Computed values

* H interstitial near the Si(001) interface with HfSiO4, 0.2 Å into the amorphous HfSiO4 from interface 2, the lower (001) face of Si against HfSiO4, bonded to 2 Si at charge +1, bonded to 1 Si at charge -1: TASK (remark: one site in one model; the same calculation in HSE06 missed its lab check) effective correlation energy U for defect charge q = 0 0.22 eV
* the gas-phase reaction [Sc(OMe)3]2 → 2 Sc(OMe)3: a collision-limit estimate on ωB97M-V//PBE0-D3(BJ) (remark: not checked against measurements; unsure, as CCSD(T) disagrees) log10 k_∞ (s⁻¹), upper bound, 200 °C -8.3, log10 k_∞ (s⁻¹), upper bound, 300 °C -3.4, log10 k_∞ (s⁻¹), upper bound, 400 °C 0.0